First-principles data

With DFT-PBEsol, we obtain for a single W adatom on monolayer h-BN under 3% of biaxial tension (remark: the same calculation in r2SCAN+rVV10 missed its lab check on metal adatoms; functionals disagree on its spin) an E_b of the adatom relative to the free atom (negative = bound) of -0.430 eV.
Calculations on AlN, layered hexagonal, buckling suppressed by constraint, cation-site dopants Ca (16.7%) and Hf (16.7%) (+3% biaxial strain relative to the wurtzite phase's (0001) plane, one Al₃₂Ca₈Hf₈N₄₈ SQS cell) with HSE06 on r2SCAN+rVV10 geometries (remark: not checked against measurements) yield an energy of the highest occupied state measured from the wurtzite film's, with the anions as the common reference of 0.41 eV and a lowest unoccupied eigenvalue with the wurtzite film's set to zero (anion alignment) of -0.52 eV.